Calculated properties

[r2SCAN0+SOC] CdBe7S5Se3 (space group P3m1): calculated minimum vertical band gap = 3.898 eV